Ta_{V} (site 1 of 4) in TiV₈Mo₃ (P3m1) (1/24 substitution) was studied in MACE-MPA-0 (machine-learned potential), where its substitutional energy equals 0.62 eV. Within r2SCAN, Cd substituting for Ge (site 2 of 3) in IrGe4 (P3121) (1 in 24) is found to have a substitutional energy of 0.77 eV. Sc_{Hf} (14-fold site) in Hf₂NiCu₃Al₂ (P3m1) (1/8 substitution) was studied in r2SCAN+SOC (remark: doubtful: it includes the strain energy of another functional's geometry), where its substitutional energy equals -0.10 eV. Within optPBE-vdW, Pb_{Sn} in Cu₂HgSnTe₄ (I-42m) (1/4 substitution) (remark: doubtful: it includes the strain energy of another functional's geometry) is found to have a substitutional energy of 0.34 eV. Cl_{O} in potassium sulfite (P-3m1) (1/18 substitution) was studied in PBEsol, where its substitutional energy equals 2.01 eV. Within r2SCAN, Pt_{Pd} (site 2 of 5) in ScNbPd₁₄ (P4/mmm) (1/28 substitution) is found to have a substitutional energy of 0.03 eV. Hf substituting for Ti in β-Ti3Au (Pm-3n) (1 in 24) was studied in SevenNet-l3i5 (machine-learned potential), where its substitutional energy equals 0.30 eV. Within vdW-DF-cx, Ga_{Al} (site 1 of 3) in Ca₂MgAu₃Al₄ (C222) (1/12 substitution) (remark: doubtful: it includes the strain energy of another functional's geometry) is found to have a substitutional energy of 0.22 eV. Cu substituting for Zn (site 2 of 2) in BeZn4S5 (I-4m2) (1 in 20) was studied in PBEsol, where its substitutional energy equals 1.78 eV. Sb_{Cd} in CdZn₃O₄ (I-42m) (1/4 substitution) was studied in BEEF-vdW (remark: doubtful: it includes the strain energy of another functional's geometry), where its substitutional energy equals 1.12 eV. Within r2SCAN+rVV10, Ge substituting for Cr (12-fold site) in Cr23C6 (Fm-3m) (1 in 23) is found to have a substitutional energy of -1.22 eV. Within PET-OMAD-S (machine-learned potential), Hf_{Ti} (12-fold site) in Ti₆MnP₂ (P31m) (1/18 substitution) is found to have a substitutional energy of 0.58 eV. Within MACE-MPA-0 (machine-learned potential), Pt substituting for In in InNbO4 (P2/c) (1 in 8) is found to have a substitutional energy of 3.90 eV. Within r2SCAN+rVV10, Si substituting for C in MgLa2CoC (P4/mmm) (1 in 6) is found to have a substitutional energy of 0.37 eV. Sn_{In} in CoNi₂InSb (P-6m2) (1/6 substitution) was studied in HSE06 (remark: doubtful: it includes the strain energy of another functional's geometry), where its substitutional energy equals -2.96 eV. Na_{Zn} in zinc metasilicate ilmenite (1/8 substitution) was studied in PET-OMat-S (machine-learned potential), where its substitutional energy equals 0.18 eV. Within PET-OMAD-S (machine-learned potential), Cu substituting for Si in B20 NiSi (P213) (1 in 16) is found to have a substitutional energy of -0.89 eV. Cu_{Zn} (site 3 of 4) in MgZn₂O₃ (Amm2) (1/8 substitution) was studied in r2SCAN+rVV10, where its substitutional energy equals 2.05 eV. Within r2SCAN+D3(BJ)-ATM, Rh substituting for Cd in chalcopyrite CdSnP2 (I-42d) (1 in 8) is found to have a substitutional energy of 0.53 eV. Within vdW-DF, Ag_{Mg} (next to 4 Mg and 12 Zn) in Mg₃IrZn₈ (P3m1) (1/9 substitution) (remark: doubtful: it includes the strain energy of another functional's geometry) is found to have a substitutional energy of 0.10 eV. Within r2SCAN+rVV10, P_{Te} in Be₂SeTe (I-42d) (1/16 substitution) (remark: doubtful: it includes the strain energy of another functional's geometry) is found to have a substitutional energy of 1.30 eV. In_{Zn} (site 1 of 2) in black zinc diphosphide (1/8 substitution) was studied in LDA, where its substitutional energy equals 1.17 eV. Within LDA, P substituting for S (3-fold site) in MgTi4S8 (R-3m) (1 in 32) (remark: doubtful: it includes the strain energy of another functional's geometry) is found to have a substitutional energy of 2.08 eV. Within LDA, Ge substituting for Sn (site 1 of 3) in Pb4Sn3S5Se2 (Cm) (1 in 9) is found to have a substitutional energy of 0.44 eV. Nb substituting for Ta in Ti2TaSb (P42/mmc) (1 in 8) was studied in SevenNet-0 (machine-learned potential), where its substitutional energy equals -0.24 eV. Ta_{Bi} in La₂BiO₂ (I4/mmm) (1/5 substitution) was studied in vdW-DF-cx (remark: doubtful: it includes the strain energy of another functional's geometry), where its substitutional energy equals 6.06 eV. In_{Zn} in Ba₃Sr₃AgZn₂ (P31m) (1/6 substitution) was studied in PBEsol, where its substitutional energy equals -0.71 eV. Fe_{Cr} in chromium nitride (I4/m) (1/12 substitution) was studied in HSE06 (remark: doubtful: the cells may differ in a second way, such as a distortion that only some of them made, so their differences needn't come from the stated change), where its substitutional energy equals 1.10 eV. Within PET-OMat-S (machine-learned potential), Lu_{La} (site 1 of 3) in La₅Ru₂Ga (Fmmm) (1/20 substitution) is found to have a substitutional energy of -0.24 eV. Within r2SCAN, Bi_{Ca} in Sr₃CaF₈ (I4/mmm) (1/4 substitution) is found to have a substitutional energy of 8.15 eV. Within AM05, C_{N} (site 5 of 6) in BaWN₃ (P1) (1/18 substitution) (remark: doubtful: it includes the strain energy of another functional's geometry) is found to have a substitutional energy of 1.87 eV. Within r2SCAN+rVV10, Ti_{Mo} in NbMoAlC (P6₃mc) (1/8 substitution) is found to have a substitutional energy of -1.63 eV.